DFT results

At the GGA-PBEsol level, WMoSi4 (Cmme) shows a length of lattice vector a of 4.519 angstrom, a lattice parameter b of 7.815 angstrom, a unit cell dimension c of 9.038 angstrom, a volumetric mass density of 8.159 g/cm^3, an average nearest-neighbour interatomic distance of 2.588 angstrom and a minimum distance between any two atoms of 2.579 angstrom.

According to r2SCAN+D4, an orthorhombic In2NP(110) slab (Pmc21) (16.6 Å thick layer) has an ionisation energy of 5.38 eV.

At the GGA-PBEsol level, an orthorhombic PtPdSi2(100) slab (Pmn21) (7.1 Å thick layer) shows an electronic density of states near the Fermi level (within about 0.4 eV) of 0.402 states/eV per atom.

According to DFT-LDA, the (111) facet of vacancy-ordered double perovskite rubidium hexabromostannate(IV) (18.4 Å thick layer) (remark: doubtful: it includes the strain energy of another functional's geometry) has a surface formation energy of 0.10 J m-2.

At the DFT-LDA level, trigonal Pd11AuAl18 (P31m) shows an electronic density of states near the Fermi level (within about 0.4 eV) of 0.231 states/eV per atom.

According to HSE06@PBE, tetragonal ordered In0.25Ga0.25Al0.5N (P-42m) has a calculated largest energy gap near the Fermi level of 3.107 eV and a calculated E_gap (HOMO-LUMO) of 3.107 eV.

According to PBEsol+D3, trigonal Zn3SeTe2 (P3m1) has an E_f of -0.28 eV/atom.

At the GGA-PBEsol level, the (10-10) surface of RhCo (R-3m) (3.8 Å film) shows an average nearest-neighbour interatomic distance of 2.426 angstrom, a slab thickness d between the centres of the outermost atoms of 2.747 angstrom and a minimum distance between any two atoms of 2.337 angstrom.

At the PW91 level, scandium replacing titanium (Sc(Ti)) (site 1 of 2) in orthorhombic ordered TiSi0.75Ge0.25 (Cmmm) (with 25% scandium) shows an electronic density of states near the Fermi level (within about 0.4 eV) of 0.660 states/eV per atom.

According to AM05, a tetragonal ferrous tantalate(100) slab (P42/mnm) (7.2 Å thick layer) (remark: doubtful: it includes the strain energy of another functional's geometry) has a surface formation energy of 1.09 J m-2.

According to GGA-PBEsol, InGaAl2SbAs3 (Pm) (remark: doubtful) has an isotropic shear modulus μ (Hill approximation) of 31.14 GPa, a Hill-averaged Young's modulus of 79.70 GPa, a Poisson's ratio (Hill) of 0.280, an empirical-model Hv of 4.702 GPa, a polycrystalline longitudinal sound velocity of 4.638 km/s and a speed of sound (shear waves, polycrystal) of 2.564 km/s.

According to revPBE, HfZr3O8 (P1) (remark: doubtful: it includes the strain energy of another functional's geometry) has an energy of mixing ΔE_mix (reference states: HfO2 and ZrO2, both in space group P21/c) of 0.386 meV per atom.